We ran r2SCAN with HSE06 band edges on substitutional platinum on the cerium site in ceria (cerium(IV) oxide) (using elemental reference phases for the atomic chemical potentials) (remark: not checked against measurements) and found that its defect formation energy at mid-gap is 11.57 eV and its q minimizing the formation energy E_f(q) at EF = Eg/2 above the VBM is 0.00 e.
We ran r2SCAN+rVV10 on a (100)-cut slab of alpha-PbO2-type SnO2 (Pbcn) with 2 cationic layers and vacuum on both sides (indices based on a 4.7 × 5.7 × 5.2 Å unit cell, bare surfaces) (remark: not checked against measurements; the k-mesh can miss a band edge) and found that its E_vac − E_VBM averaged over both surfaces is 8.24 eV, its mean of the top- and bottom-surface EAs is 6.35 eV and its calculated energy gap (counting any surface states) is 1.9 eV.
We ran TASK on interstitial O near the Al2O3/Al0.25Ga0.75N(0001) interface (4.8 Å into the Al0.25Ga0.75N from interface 1, the Ga face, (0001), of Al0.25Ga0.75N against Al2O3, bonded to 2 Al + 2 Ga at charge +2, bonded to 3 Al at charge -2) (remark: one site in one model; a metastable level in HSE06; includes a wider rearrangement of the stack; the defect moves or rebonds away from this site; the same calculation in HSE06 missed its lab check) and found that its Fermi level position above the Al0.25Ga0.75N VBM where the stable charge state changes between +2 and +1 is 1.02 eV, its Fermi level position above the Al0.25Ga0.75N VBM where the stable charge state changes between +1 and 0 is 0.62 eV, its Fermi level position above the Al0.25Ga0.75N VBM where the stable charge state changes between 0 and -1 is 2.98 eV and its Fermi level position above the Al0.25Ga0.75N VBM where the stable charge state changes between -1 and -2 is 2.21 eV.
When the reaction N2H4 → NHNH2* + H* (dissociative adsorption) on bare monoclinic-phase ZrO2(-111) (simulation box cross-sectional area: 1.33 nm2) is calculated with r2SCAN+rVV10, the zero-point correction to the barrier height measured from the adsorbed reactants is -0.18 eV, the ZPE(TS) − ZPE(separated reactants) is -0.07 eV, the ΔZPE_ads (pre-reaction state) is 0.11 eV and the ΔZPE of reaction from the separated reactants to the product is 0.02 eV.
When an F atom (in FS; bonded to S) of reacted SF4 (split into FS (on Ti) and 3 × F (on Ti)) on pristine TiN(100) (areal coverage of 0.86 per square nanometer) is calculated with RPBE ΔSCF on r2SCAN+rVV10 geometries (remark: its lab check passed, but had no case like this; other products may be lower), the F 1s BE (vs. EF, one-point calibration to experiment) is 684.60 eV.
When the platinum vacancy at the 60° dislocation with b = 1/2⟨110⟩ in cubic platinum [Fm-3m, No. 225] (1/2⟨110⟩(111) slip system, dislocation line along ⟨110⟩, one defect every 8.3 Å along the dislocation) is calculated with PBEsol, the distance from the dislocation core center to the most stable site is 4.3 Å and the percentage excess in Voronoi volume at its preferred site in the pristine core is -1.1 %.
When an adatom of N on free-standing monolayer 1T-ZrS2 is calculated with rev-vdW-DF2 (remark: the same atoms are lower as another defect; not checked against measurements), the ΔHf(q = 0) vs N2 gas is 2.83 eV.
When SiH2Cl2 adsorbed on Si-terminated CoSi2(111) precovered with 4.0 (Cp) per nm² (1.49 nm² cell) is calculated with r2SCAN+rVV10//rev-vdW-DF2 (remark: the same calculation in rev-vdW-DF2 missed its lab check on clean surfaces; the layer has a lower arrangement that the search missed; the clean surface's cell may differ in width), the shift in adsorption energy vs. the clean surface (positive if weaker) is -0.09 eV.
When substitutional fluorine on the oxygen site paired with substitutional nitrogen on the oxygen site in ordered Hf0.5Zr0.5O2 [Pc, No. 7] (polar orthorhombic phase, Hf and Zr in alternate (001) planes, charge +1, spin 1/2, on the O site with 1 Hf and 2 Zr at a mean 2.11 Å and the O site with 2 Hf and 1 Zr at a mean 2.11 Å, about C1 symmetry, nucleus: O with 2 Zr at 2.03 to 2.14 Å and 1 Hf at 2.14 Å, 2.82 Å from the atom with the most spin) is calculated with HSE06 (remark: this charge is never the stable one), the net p-electron spin within the atom's projector augmented-wave sphere is 0.019 electrons.
We ran LC-ωPBE-D3(BJ)/SMD//B3LYP-D4 on the aqueous cleavage of the Si-Si bond of SiH2F-SiH3 (a cluster model of silicon) by OH⁻ with N(CH3)4⁺ (3 further explicit waters, etchant at 1 mol/L, its parts already together, associative path) (remark: this method missed its lab check; the change with temperature is unreliable; rough, as its top isn't a saddle) and found that its per-bond log10 TST rate (rate in s⁻¹) for 1 M preassociated etchant at T = 80 °C is 6.9.
When the reaction SiH3(g) + H* → SiH4(g) (abstraction by a radical) at a surface C atom on H-covered (111) surface of diamond (slab model with a 0.88 nm² lateral cell) is calculated with HSE06-D3(BJ)//r2SCAN+rVV10 with a ωB97M-V cluster correction (remark: r2SCAN+rVV10 missed its lab check on barriers), the activation energy from the adsorbed state is 0.73 eV, the transition state energy with respect to the isolated reactants is 0.53 eV, the reverse barrier from the adsorbed products is 0.25 eV and the energetic span of the reaction path, desorption included (largest rise from any state to a later one) is 0.73 eV.
We ran LDA on polar orthorhombic HfO2 (space group Pca2_1) with 3.12% of the cations replaced by La and 3.12% by V (mechanically free, single Hf30LaVO64 SQS, monodomain, long axis as 1, polarization as 3, sign of P taken from the fluorite reference) (remark: not checked against measurements) and found that its piezo coefficient d33 is -4.3 pm/V, its piezo coefficient d31 is -9.6 pm/V, its piezo coefficient d32 is -2.9 pm/V, its piezo coefficient d15 is -6.3 pm/V, its piezo coefficient d24 is 5.7 pm/V and its effective thin-film piezoelectric constant d33,f, clamped in plane, along c is -7.07 pm/V.
When substitutional selenium on the arsenic site paired with a gallium monovacancy in gallium(III) arsenide (defect charge 0, total spin 1, approximate point group Cs) is calculated with DD-PBE0 on HSE06 geometries (remark: the ground state is unsure), the net unpaired spin on all arsenic atoms combined is 1.67 electrons, the net unpaired spin on all gallium atoms combined is 0.31 electrons and the net unpaired spin on all selenium atoms combined is 0.02 electrons.
When zb-ZnO:Li,Y with Li on 4.17% and Y on 4.17% of cation sites (stress-free, Zn44Li2Y2O48 SQS supercell, one configuration) is calculated with r2SCAN+rVV10, the effective coordination of O atoms is 4.0 and the average length of bonds to O is 1.972 Å.
We ran PBE0-D3(BJ)//ωB97X-D3(BJ) on the gas-phase dissociative electron attachment e⁻ + MoCl3(NCMe)2 → MoCl2(NCMe)2⁻ (rearranged) + Cl (NCMe: acetonitrile) (remark: not checked against measurements) and found that its reaction threshold energy from thermochemistry at 0 K is 1.51 eV.
We ran r2SCAN on a free-standing 1.14 nm thick (110) film of Cu [Fm-3m] (9 atomic layers, with 5.5 O atoms/nm² adsorbed in an ordered layer on the top face) and found that its O height above the topmost atom of the film is 0.69 Å and its smallest O adatom–Cu nearest-neighbour separation is 1.84 Å.
When La migration by the vacancy mechanism in CuAl2 [I4/mcm] (on Al's site, paired with a vacancy of Al) is calculated with RPBE on r2SCAN geometries (remark: the same calculation in r2SCAN missed its lab check; an upper bound), the extrinsic diffusion activation energy (fixed vacancy concentration) is 0.46 eV.
When hydrolytic cleavage of the germanium–oxygen bond of the GeO2 model compound Ge(OH)3-OGe(OH)3 by H2O in an aqueous medium (associative reaction in pure water with 6 more waters included explicitly) is calculated with LC-ωPBE-D3(BJ)/SMD//B3LYP-D4 (remark: this method missed its lab check; in ωB97M-V/SMD it lies below a neighboring minimum, so is no barrier from that side), the relative free energy of the second transition structure (H transfer) at 25 °C, with the sum of the isolated reactants set to zero is 27.4 kJ mol⁻¹ and the G_rel of the 3rd TS (H transfer, T = 25 °C, zero at separated reactants) is 31.3 kJ mol⁻¹.
When an interface-adjacent O vacancy for o-HfO2(100) on a-SiO2 (in orthorhombic HfO2, 0.7 Å from interface 1) is calculated with HISS (remark: one site in one model; a lower state of another sort isn't counted; the same calculation in HSE06 missed its lab check), the (+2/+1) charge transition level above the VBM of orthorhombic HfO2 is 5.06 eV.
We ran HSE06 on substitutional tungsten on the indium site paired with zinc on the gallium site in monoclinic indium gallium zinc oxide [P2/m, No. 10] (Ga and Zn ordered in rows, charge +1, spin 1/2, on the In site with 6 O at a mean 2.19 Å, about C1 symmetry, nucleus: Zn with 4 O at 1.96 to 2.04 Å, 3.61 Å from the atom with the most spin) and found that its zinc-67 nuclear quadrupole coupling constant (NQCC) is 8.85 MHz, its η_EFG is 0.31, its Voronoi spin population of the atom is 0.002 electrons, its integrated s spin density inside the atomic PAW sphere is 0.001 electrons and its net p-electron spin within the atom's projector augmented-wave sphere is 0.001 electrons.
We ran binary-encounter-Bethe (BEB) theory on G0W0 levels//ωB97X-D3(BJ) on gaseous TeO2F (name: fluorodioxotellurium) (remark: not checked against measurements) and found that its total electron-impact ionization cross section at 100 eV is 8.18 Å², its total electron-impact ionization cross section at 200 eV is 7.00 Å², its total electron-impact ionization cross section at 500 eV is 4.37 Å² and its total electron-impact ionization cross section at 1000 eV is 2.71 Å².
We ran r2SCAN on the 14 non-hydroxyl O atoms (those within 4 Å of the defect) at interstitial H (charge -1; as a hydroxyl; nearest metals Ga at 2.3 Å, Ga at 2.3 Å, Ga at 2.4 Å, Ga at 2.5 Å and Ga at 2.9 Å) in amorphous Ga2O3 (remark: not checked against measurements; a learned potential made the glass; metals trap two of the electrons; includes a lasting rearrangement of the glass; without the cell's charged background, about 0.2 eV higher per unit of positive charge) and found that its average initial-state O 1s BE shift vs. the same atoms in the defect-free cell is 0.04 eV.
When substitutional silver on the silicon site in β-carborundum (3C polytype, charge -2, spin 1/2, about C3v symmetry, nucleus: C with 4 Si at 1.87 to 1.91 Å, 2.9 Å from the atom with the most spin, mean of 3 alike) is calculated with DD-PBE0 on HSE06 geometries, the isotropic ¹³C hyperfine coupling constant is 14.2 MHz, the anisotropic ¹³C HFC A_aniso (A∥ = A_iso + 2A_aniso) is 3.39 MHz and the Voronoi spin population of the atom is 0.031 electrons.
We ran optB86b-vdW on r2SCAN geometries on Fe migration by the vacancy mechanism in Ni3Si [Pm-3m] (on Ni's site, paired with a vacancy of Ni) (remark: the same calculation in r2SCAN missed its lab check; an upper bound) and found that its extrinsic diffusion activation energy (fixed vacancy concentration) is 0.97 eV.
We ran r2SCAN on substitutional beryllium on the indium site paired with a phosphorus monovacancy in indium(III) phosphide (charge 0, Cs symmetry, atom: the defect's Be, with 3 P as neighbours) and found that its largest principal self-force constant with all other atoms frozen is 8.81 eV/Å², its on-site IFC (intermediate axis, other atoms fixed) is 8.74 eV/Å² and its on-site force constant along the softest direction (all other atoms fixed) is 3.34 eV/Å².
We ran CCSD(T)//ωB97X-D3(BJ) on dissociative electron capture by gaseous SnF4(CO) to form atomic fluorine and SnF3(CO)⁻ (a loose cluster of fragments) (remark: not checked against measurements) and found that its reaction threshold energy from thermochemistry at 0 K is 0.59 eV.
We ran HSE06 ΔSCF on r2SCAN+rVV10 geometries on a surface O atom (bonded to Hf, and to W of the adsorbate; accepting an H bond from O; level with the adsorbate-free surface's top heavy atom) beside the adsorbed product of the step O-W(NtBu)2(NMe2)* + H2O → O-W(NtBu)2(OH)* + HNMe2 (earlier: W(NtBu)2(NMe2)2 binds at O-H and loses NMe2 as HNMe2) on hydroxylated monoclinic HfO2(-111) surface (2.3 terminal OH/nm², 2.3 bridging OH/nm²) (areal coverage of 0.76 per square nanometer) (remark: its lab check passed, but had no case like this; the product may have lower forms) and found that its O 1s core-level binding energy (CLBE, from the surface's pre-adsorption vacuum level, aligned to one measured peak) is 535.42 eV and its O 1s chemical shift referenced to the substrate's own O 1s line is 0.23 eV.
We ran r2SCAN+rVV10 on the band of the Hf-N stretch of N bonded to two C and Hf (mixed with the N-C stretch of CH2 bonded to C and N; the 2nd highest in wavenumber of 3 such; one mode per cell) at the reacting site after the step O-H* + Hf(NEtMe)4 → O-Hf(NEtMe)3* + HNEtMe on amorphous SiO2 surface model (OH coverage = 4.1 nm⁻²) (computational cell 1.5 nm² in area) (remark: one small patch, and a learned potential made the glass; the product may have lower forms) and found that its mean length of the bonds involved in the stretch is 2.017 Å, its bond-parallel Cartesian force constant k∥ between the two bonded atoms is 19.2 eV/Å² and its fraction of the band's vibrational character from the assigned motion is 34 %.
We ran PBEsol on Cl diffusion along the Σ3 (112)[1-10] symmetric tilt grain boundary in bcc W (remark: the same calculation in r2SCAN missed its lab check; may depend on the cell's width) and found that its vacancy-mediated migration barrier of substitutional Cl on W sites along [1-10], as an Cl–vacancy pair is 2.81 eV.
We ran LAK on r2SCAN geometries on an O atom (bonded to 3 In and 1 Zn; 3.04 Å from the defect) at an O vacancy with one H 2.4 Å away (charge -1; as H on metal; the missing O was bonded to 2 In, 1 Ga and 1 Zn; the metals nearest to the vacant site are In at 1.5 Å, In at 1.8 Å, Zn at 2.6 Å, Ga at 2.9 Å and Zn at 3.7 Å) in amorphous InGaZnO_x (In/Ga/Zn molar ratio 5/1/3) (remark: such values missed their lab check; a learned potential made the glass; it may ionize in a larger cell; metals trap two of the electrons, and in HSE06 such forms are almost never as stable as charge +1) and found that its oxygen-17 quadrupolar coupling C_Q is -1.37 MHz.
We ran optB86b-vdW on r2SCAN geometries on Cd migration by the vacancy mechanism in Nb [Im-3m] (on Nb's site, paired with a vacancy of Nb) (remark: the same calculation in r2SCAN missed its lab check on differences between solutes) and found that its Ea for diffusion, equilibrium cv is 3.25 eV and its extrinsic diffusion activation energy (fixed vacancy concentration) is 0.45 eV.
When interstitial chlorine in cubic cobalt monosilicide [P2_13, No. 198] (at 1 bar Cl2, assuming no compound formation) is calculated with r2SCAN (remark: not checked against measurements; the small cell strains the interstitial, raising its energy), the log10 of the chlorine solubility (atoms per host atom) at 100 °C is -125.6, the log10 of the chlorine solubility (atoms per host atom) at 400 °C is -71.9 and the log10 of the chlorine solubility (atoms per host atom) at 800 °C is -46.9.